First-principles data

cubic ordered AlSb0.125As0.875 (F-43m, no. 216), Zr_Al, ordered alloy, 16e Wyckoff site, 4-fold As coordination, average bond length 2.48 Å by DD-RSH-CAM (remark: a further charge may be stable; this method missed its lab check) -> most positive stable charge 1 e, lowest charge state that is stable 0.00 e
cubic ordered Mg0.75Cd0.25Te (P-43m, no. 215), B_i, chemically ordered alloy by r2SCAN+rVV10 with HSE06 band edges (remark: a lower state may be missing; a further charge may be stable) -> most positive stable charge 3 e, lowest charge state that is stable -1 e
MgZn7Se8 (F-43m), P on Zn's site, an ordered alloy, on the 24g site with 4 Se neighbours at a mean 2.46 Å by r2SCAN with HSE06 band edges (remark: a charge may not be stable) -> most positive stable charge 3 e
tetragonal ordered AlSb0.5As0.5 (P-4m2, no. 115), Ru_i, chemically ordered alloy by DD-RSH-CAM (remark: a lower state may be missing; a charge may not be stable; this method missed its lab check) -> most positive stable charge 2 e
normal spinel MgAl2O4, Zn_Al by r2SCAN with HSE06 band edges (remark: a further charge may be stable; this method missed its lab check) -> most positive stable charge 0.00 e, lowest charge state that is stable -1 e
GaSb, Bi_Ga by DD-RSH-CAM (remark: a charge may not be stable) -> most positive stable charge 2 e
monoclinic BiSbTe3 (P2/m, no. 10), P_Te, ordered alloy, 2n site, 1 Sb + 2 Bi nearest neighbours at a mean 3.04 Å by HSE06 hybrid DFT (remark: this method missed its lab check) -> most positive stable charge 0.00 e, lowest charge state that is stable -1 e
β-Ga2O3, Be_Ga, 4i lattice site, nearest-neighbour shell of 4 O atoms, mean separation 1.85 Å by DD-RSH-CAM (remark: a further charge may be stable; this method missed its lab check) -> most positive stable charge 2 e
tellurantimony (Sb2Te3), Li_i by DD-RSH-CAM (remark: a lower state may be missing; this method missed its lab check) -> most positive stable charge 1 e, lowest charge state that is stable 0.00 e
ferroelectric LiNbO3, Re_Nb by HSE06 hybrid DFT (remark: a further charge may be stable) -> most positive stable charge 2 e
cubic ordered Ga0.875Al0.125As (F-43m, no. 216), O_i, chemically ordered alloy by r2SCAN with HSE06 band edges (remark: a lower state may be missing; a further charge may be stable; a charge may not be stable) -> most positive stable charge 0.00 e, lowest charge state that is stable -2 e
MgZn3Se4 (P-43m), Bi on Mg's site, an ordered alloy by r2SCAN with HSE06 band edges (remark: a further charge may be stable) -> most positive stable charge 1 e, lowest charge state that is stable 0.00 e
MgZnSe2 (P-4m2), interstitial K, an ordered alloy by HSE06 hybrid DFT (remark: the carriers may be the host's own; a lower state may be missing; a further charge may be stable; this method missed its lab check) -> most positive stable charge 1 e, lowest charge state that is stable 0.00 e
rhombohedral Bi2Se3 (R-3m, no. 166), As_i by HSE06 hybrid DFT (remark: a lower state may be missing; a further charge may be stable; this method missed its lab check) -> most positive stable charge 3 e
triclinic ordered GeSe0.25S0.75 (P-1, no. 2), Si_Se, chemically ordered alloy by HSE06 hybrid DFT (remark: a further charge may be stable; a charge may not be stable) -> most positive stable charge 4 e
zircon-type HfSiO4, Ag_Si by HSE06 hybrid DFT (remark: a further charge may be stable) -> most positive stable charge 1 e, lowest charge state that is stable -3 e
tetragonal ordered In0.5Al0.5P (P-4m2, no. 115), Sn_Al by DD-RSH-CAM (remark: a lower state may be missing; a further charge may be stable; this method missed its lab check) -> most positive stable charge 1 e
tetragonal ZrO2, Ce_Zr by DD-RSH-CAM (remark: a further charge may be stable; not checked against measurements) -> most positive stable charge 0.00 e
cubic C (Fd-3m, no. 227), I_C by DD-RSH-CAM -> most positive stable charge 3 e, lowest charge state that is stable -1 e
2H-MoSe2, Bi_Se by r2SCAN+rVV10 with HSE06 band edges (remark: this method missed its lab check) -> most positive stable charge 0.00 e, lowest charge state that is stable -1 e
monoclinic WO3 (P21/c, no. 14), Mn_i by DD-RSH-CAM (remark: a lower state may be missing; a further charge may be stable; this method missed its lab check) -> most positive stable charge 7 e, lowest charge state that is stable 0.00 e
rhombohedral BaTiO3 (R3m, no. 160), La_Ba by DD-RSH-CAM (remark: a further charge may be stable; this method missed its lab check) -> most positive stable charge 1 e, lowest charge state that is stable 0.00 e
bixbyite In2O3, La_In, at the 24d position, 6 × O at ⟨d⟩ = 2.19 Å by DD-RSH-CAM (remark: a further charge may be stable) -> most positive stable charge 1 e
orthorhombic ordered Mg0.5Zn0.5O (Pmc21, no. 26), Er_Mg, chemically ordered alloy by HSE06 hybrid DFT (remark: a further charge may be stable; this method missed its lab check) -> most positive stable charge 1 e, lowest charge state that is stable 0.00 e
alpha-MoO3 (Pnma), Br on O's site, on the 4c site with 1 Mo neighbours at a mean 1.67 Å by HSE06 hybrid DFT (remark: a lower state may be missing; a further charge may be stable; this method missed its lab check) -> most positive stable charge 1 e, lowest charge state that is stable 0.00 e
cubic CdS (F-43m, no. 216), Ba_Cd by r2SCAN with HSE06 band edges (remark: a charge may not be stable) -> most positive stable charge 1 e, lowest charge state that is stable 0.00 e
ordered Hf0.5Zr0.5O2 (P-1, no. 2), Au_i, chemically ordered alloy by DD-RSH-CAM (remark: a further charge may be stable; a lower state may be missing; the carriers may be the host's own; this method missed its lab check) -> most positive stable charge 3 e, lowest charge state that is stable -1 e
an adatom of Si on free-standing monolayer 1T-SnS2 by HSE06 hybrid DFT (remark: a further charge may be stable) -> stable charge state, max. 2 e, stable charge state, min. 0.00 e
cristobalite-like GeSe2 (I-42d), Te on Se's site by DD-RSH-CAM -> most positive stable charge 1 e, lowest charge state that is stable -2 e
antiferroelectric PbZrO3, Cu_i by HSE06 hybrid DFT (remark: a lower state may be missing; the carriers may be the host's own; a further charge may be stable; this method missed its lab check) -> most positive stable charge 3 e, lowest charge state that is stable -1 e
cubic ordered Ga0.25Al0.75P (P-43m, no. 215), As_Ga, chemically ordered alloy by r2SCAN with HSE06 band edges -> most positive stable charge 2 e, lowest charge state that is stable 0.00 e
zinc-blende AlP, Rh_Al by r2SCAN with HSE06 band edges -> most positive stable charge 2 e, lowest charge state that is stable -1 e